r2SCAN+rVV10 predicts that the band of the rock of CH3 bonded to C (mixed with the C-C stretch of CH2 bonded to C and Si; C-C stretch of CH3 bonded to C; the higher in wavenumber of 2 such; one mode per cell) at the reacting site after the step Si-H* + Si(nPr)(OMe)3 → Si-Si(nPr)(OMe)2* + MeOH on Si(100)-(2×1)-H phase with all dimers doubly occupied as H–Si–Si–H (1.2 nm² cell) (remark: the product may have lower forms) has a harm. freq. of 908 cm^-1 and a harmonic vibrational frequency upon H-to-D isotopic substitution of 715 cm^-1.